First-principles data

## La₆CoIn in C2/m
r²SCAN results
La 5d PDOS at E_F (states/eV/La atom): 0.90
La 4f PDOS at E_F (states/eV/La atom): 0.11
Co 3d PDOS at E_F (states/eV/Co atom): 0.34
In 5s PDOS at E_F (states/eV/In atom): 0.023
In 5p PDOS at E_F (states/eV/In atom): 0.60

## LaPdCuSi₂ in I4̄m2
r²SCAN results
ρλ figure of merit along the worst transport axis: 15.3 ×10⁻¹⁶ Ω m²

## Ba₃AlAs₃ in Cmce
r2SCAN+rVV10 shifted to the HSE06 gap results
refractive index extrapolated to infinite wavelength: 2.89
electronic dielectric constant: 8.34
real refractive index (589 nm): 3.39
Δn(λ → ∞): 0.118
optical anisotropy Δn (589 nm): 0.058
E_onset (direct absorption, α = 1/μm): 1.40 eV

## Ca₃Y₅S₈ in R3̄m
r²SCAN results
Drude plasma frequency: 4.38 eV
√⟨v_F²⟩: 6.76 ×10⁵ m/s
figure of merit ρ_0λ: 18.5 ×10⁻¹⁶ Ω m²
smallest principal plasma frequency: 4.05 eV
largest principal value of ω_p: 4.53 eV
ρλ product along the best axis: 17.3 ×10⁻¹⁶ Ω m²

## NbMn₃ in R3̄m
r²SCAN results
V/N: 14 A^3/atom

## Ni₉AlB₈ in Cmcm
r²SCAN results
NN B–B separation: 1.72 Å
first-neighbor distance r(Ni–B): 2.06 Å
first-neighbor distance r(Ni–Al): 2.43 Å

## ordered Rb₀.₂K₀.₈Br in I4/mmm
r2SCAN+rVV10 shifted to the HSE06 gap results
refractive index extrapolated to infinite wavelength: 1.61
electronic dielectric constant: 2.59
real refractive index (589 nm): 1.63
Δn(λ → ∞): 0.000
optical anisotropy Δn (589 nm): 0.000
constringence: 39

## Ag(AsF₆)₂ in P1̄
r2SCAN+rVV10 results
Curie temp.: 1.2 K
magnetic transition temperature (MFA): 2.7 K
Curie–Weiss temperature: 2.7 K
magnon energy bandwidth: 2.7 meV